First-principles data

formula & space group & theory & remark & static permittivity \\
\hline
SrCaSeS3 & Aem2 & PBEsol & doubtful & 11 \\
tetragonal Ac$_{4}$O$_{4}$BrCl$_{3}$ & #107 & r2SCAN & - & 13 \\
monoclinic Zn$_{2}$Ge$_{2}$P$_{3}$Sb & #5 & PBEsol & doubtful & 17 \\
tetragonal ordered SrTe$_{0.5}$S$_{0.5}$ & #123 & PBEsol & - & 19 \\